Mn3Pt (Pmmn, orthorhombic) / r2SCAN / partial DOS of Mn 3d states at E_F per eV and Mn atom 0.24 / partial DOS of Pt 5d states at E_F per eV and Pt atom 0.083
W4Mn3 (P6/mmm, hexagonal) / r2SCAN / partial DOS of W 5d states at E_F per eV and W atom 0.50 / partial DOS of Mn 3d states at E_F per eV and Mn atom 0.59